freestanding (001)-oriented Hf$_{0.5}$Zr$_{0.5}$O$_2$ thin film 6 cation layers thick, cut from the ferroelectric orthorhombic Pca2_1 phase, polar axis c, Hf and Zr in alternate planes, 1×2 cell, with 2 × (OH⁻ added on the positive face and H⁺ added on the negative face), doped with 2 N for O and 1 O vacancy per 53 Å² cell, dopants in the outermost cation layer at the polarization's negative face / r2SCAN+rVV10 (remark: not checked against measurements; includes a lasting rearrangement of the host) / minimum distance between N and the oxygen vacancy 4.09 Å / shortest N–N distance 3.31 Å / shortest distance from O vacancy to N 2.37 Å / average change in bond vectors far from the dopants 0.01 Å